- (101) Sn3La4Sr2O2 surface (space group I4/mmm, No. 139), 14.5-Å-thick slab: r2SCAN-L work function Φ 2.51 eV
- Ti2Rh3 (space group I4/mmm), (001) surface, 7.5 Å film: HSE06 work function Φ 4.19 eV
- (100) TlAuS2 surface (space group P4/mbm, No. 127), 14.8-Å-thick slab: vdW-DF3-opt2 work function Φ 5.25 eV
- (110) AgY3Mg2 surface (space group P4/mmm, No. 123), 5.2-Å-thick slab: BEEF-vdW work function Φ 3.70 eV
- (110) Pd3Mo2 surface (space group I4/mmm, No. 139), 5.8-Å-thick slab: PBEsol work function Φ 4.70 eV
- LaPtAuGa2 (space group P4/nmm), (110) surface, 4.4 Å film: WC work function Φ 3.08 eV
- (100) MnCoCaGe2 surface (space group I-4m2, No. 119), 3.9-Å-thick slab: r2SCAN work function Φ 3.72 eV
- NiPt2Y3, (110)-oriented film, parent-cubic {110} orientation, thickness of about 12 Å, with replacement of the outermost platinum by gold: PBEsol (remark: doubtful) work function Φ 3.25 eV